{"formula": "Ga₄MgAgLa", "sg": "P4/mmm, no. 123", "xc": "PET-OMAD-S (machine-learned potential)", "shear modulus (Hill average) [GPa]": 32.12, "Young's modulus (Hill average) [GPa]": 82.13, "elastic constant C11 [GPa]": 104.2, "elastic constant C12 [GPa]": 23.46, "elastic constant C13 [GPa]": 45.24, "elastic constant C33 [GPa]": 131.9}
{"formula": "InSc₂YN₄", "sg": "P4/mmm, no. 123", "xc": "PET-MAD-S 1.6 (machine-learned potential)", "shear modulus (Hill average) [GPa]": 132.1, "Young's modulus (Hill average) [GPa]": 318.6, "elastic constant C11 [GPa]": 345.4, "elastic constant C12 [GPa]": 97.66, "elastic constant C13 [GPa]": 98.54, "elastic constant C33 [GPa]": 344.6}